Simulation summary

DFT (r2SCAN) predicts that a dilute Mn impurity in Nb3VS6 (space group P6322) (remark: it replaces V; with a chemical potential of -2.85 eV for the replaced atom) has a heat of solution with respect to the pure elemental solute of -2.04 eV.
DFT (r2SCAN) predicts that the (011) surface of Ca2MgPt2 (space group Immm) (ending in Ca over Pt) has an electron work function of 3.02 eV.